DFT results

bare amorphous InGaZnO4, surface Ga atom (bonded to 4 O; 2.5 Å below the surface's top heavy atom) by r²SCAN ΔSCF on r²SCAN+rVV10 geometries (remark: its lab check passed, but had no case like this; one small patch, and a learned potential made the glass; its calibration, in a metal, may not carry over) → core-level Ga 2p3/2 binding energy (from the vacuum level, calibrated to one measured line) 1122.68 eV